Simulation summary

scheelite-type HfSiO$_4$ by r²SCAN → total magnetic moment per atom 0.00 μ_B/atom
PdTl$_2$ (space group I4/mcm) by r²SCAN → total magnetic moment per atom 0.00 μ_B/atom
TiPd$_8$ (space group I4/mmm) by r²SCAN → total magnetic moment per atom 0.00 μ_B/atom
MgGaCl$_3$ (space group R3m) by r²SCAN → total magnetic moment per atom 0.00 μ_B/atom
CdSnSeBr$_2$ (space group Cmcm) by r²SCAN → total magnetic moment per atom 0.00 μ_B/atom
BaCu2 (space group P-3m1) by r²SCAN → total magnetic moment per atom 0.00 μ_B/atom
CaBeC (space group P4$_2$/mmc) by r2SCAN+rVV10 → total magnetic moment per atom 0.00 μ_B/atom
Li$_2$PbSnTe$_3$ (space group Pnma) by r2SCAN+rVV10 → total magnetic moment per atom 0.00 μ_B/atom
LaPd$_2$Pt (space group P4/mmm) by r2SCAN+rVV10 → total magnetic moment per atom 0.00 μ_B/atom
KNO3 (space group R3m) by HSE → total magnetic moment per atom 0.00 μ_B/atom
La$_3$InAl$_2$H$_{18}$ (space group P$\bar{3}$) by r²SCAN → total magnetic moment per atom 0.00 μ_B/atom
NbZnB$_4$ (space group Immm) by r²SCAN → total magnetic moment per atom 0.00 μ_B/atom
BaPbBiSb (space group Pmmm) by r2SCAN+rVV10 → total magnetic moment per atom 0.00 μ_B/atom
Ga2SiO5 (space group Pnnm) by r²SCAN → total magnetic moment per atom 0.00 μ_B/atom
Nd$_8$Ti$_8$O$_{19}$Se$_9$ (space group C2/m) by r²SCAN (remark: 4f moments left out) → total magnetic moment per atom 0.00 μ_B/atom
In$_3$SBr$_7$ (space group P3m1) by r2SCAN+rVV10 → total magnetic moment per atom 0.00 μ_B/atom
W$_2$ReSi$_2$ (space group P4/mbm) by r²SCAN → total magnetic moment per atom 0.00 μ_B/atom
HfMoB$_2$ (space group Amm2) by r²SCAN → total magnetic moment per atom 0.00 μ_B/atom
YInSe$_2$ (space group R$\bar{3}$m) by r²SCAN → total magnetic moment per atom 0.00 μ_B/atom
Zn2PF (space group I-42d) by r²SCAN → total magnetic moment per atom 0.00 μ_B/atom
NaDyPbSn (space group P4mm) by r²SCAN (remark: 4f moments left out) → total magnetic moment per atom 0.00 μ_B/atom
BaPt$_6$B$_4$ (space group P$\bar{3}$m1) by r²SCAN → total magnetic moment per atom 0.00 μ_B/atom
Lu$_2$C$_2$Te (space group C2/m) by r2SCAN+rVV10 → total magnetic moment per atom 0.00 μ_B/atom
SrPbBr2F2 (space group P4mm) by r²SCAN → total magnetic moment per atom 0.00 μ_B/atom
Li2NiSb (space group F-43m) by r²SCAN → total magnetic moment per atom 0.00 μ_B/atom
NdTbO$_3$ (space group P3m1) by r²SCAN (remark: 4f moments left out) → total magnetic moment per atom 0.00 μ_B/atom
CsSn$_2$Br$_5$ (space group I4/mcm) by HSE06+D3 → total magnetic moment per atom 0.00 μ_B/atom
Sc$_2$Mo$_3$GaSi$_3$ (space group P$\bar{1}$) by r²SCAN → total magnetic moment per atom 0.00 μ_B/atom
KSrTiNbO6 (space group F-43m) by r2SCAN+rVV10 → total magnetic moment per atom 0.00 μ_B/atom
BaPbF$_4$ (space group R$\bar{3}$m) by HSE → total magnetic moment per atom 0.00 μ_B/atom
SnTe (space group Cmc2$_1$) by r2SCAN+rVV10 → total magnetic moment per atom 0.00 μ_B/atom
Cs$_2$RbLuF$_6$ (space group P2$_1$/c) by r²SCAN → total magnetic moment per atom 0.00 μ_B/atom